First-principles data

Formula	Space group	System	Functional	Result
AlBSb2	R3m	-	TM	density of states within about 0.2 eV of the Fermi level 0.035 states/eV per atom
orthorhombic ordered PbGe<sub>0.4</sub>Sn<sub>0.6</sub>	Imm2, orthorhombic	(010) biaxial strain, ε<sub>∥</sub> = +2%, ε<sub>⊥</sub> = 0	PBEsol	density of states within about 0.2 eV of the Fermi level 0.240 states/eV per atom; energy relative to the unstrained cell 6.727 meV/atom; mean in-plane stress, positive in tension 1.544 GPa